Calculated properties

Sc2SeTe (#194) | DFT (PBEsol) | electrical resistivity at 300 K 39 μΩ·cm
MgNi2Si2 (I4/mmm) | DFT (PBEsol) | electrical resistivity at 300 K 16 μΩ·cm
Li2Si (#166) | DFT (PBEsol) | electrical resistivity at 300 K 18 μΩ·cm
Ag4Mg2Ca (#139) | DFT (PBEsol) | electrical resistivity at 300 K 8 μΩ·cm
Ta2NiAl3 (P63/mmc) | r2SCAN meta-GGA | electrical resistivity at 300 K 18 μΩ·cm
Ta5WCN5 (P3m1) | DFT (PBEsol) | electrical resistivity at 300 K 42 μΩ·cm
Nb3Mo5 (P4mm) | DFT (PBEsol) | electrical resistivity at 300 K 5 μΩ·cm
fcc copper, +2% strain applied along the [001] axis | DFT (PBEsol) | electrical resistivity at 300 K 2 μΩ·cm; vs lab value: unstrained Cu (fcc, Fm-3m): resistivity = 1.69 μΩ cm (298 K)
La2CuSi3 (P-6m2), on the lattice of La2AgSi3 | DFT (PBEsol) | electrical resistivity at 300 K 46 μΩ·cm
Al2CuRu (#160) | DFT (PBEsol) | electrical resistivity at 300 K 24 μΩ·cm
Pt3Ca2Sb (#166) | r2SCAN meta-GGA | electrical resistivity at 300 K 14 μΩ·cm
InAuNiSn (P3m1), +1.5% biaxial strain in the (11-20) plane | DFT (PBEsol) | electrical resistivity at 300 K 9 μΩ·cm
BaCo2Si2 (I4/mmm) | DFT (PBEsol) | electrical resistivity at 300 K 20 μΩ·cm
Ni2RuW (#123) | DFT (PBEsol) | electrical resistivity at 300 K 19 μΩ·cm
MoWGeSi3 (#123) | r2SCAN meta-GGA | electrical resistivity at 300 K 15 μΩ·cm
Pt2Rh3Ca2B4 (#69) | r2SCAN meta-GGA | electrical resistivity at 300 K 43 μΩ·cm